r2SCAN predicts that Si-doped AlN (P63mc, 6.25% of Al sites substituted, 3.0×10²¹ cm⁻³) (periodic array of neutral dopants, at the undoped r2SCAN lattice, a competing form, site symmetry m) (remark: not checked against measurements) has an energy above the ground-state defect configuration with 3m site symmetry of 0.13 eV, a mean nearest-neighbour distance of silicon of 1.851 Å, a shortest bond length around Si of 1.812 Å, a longest Si nearest-neighbor bond length of 1.942 Å, a Si off-centering distance of 0.21 Å and a M<sub>tot</sub> per dopant of 0.98 μB.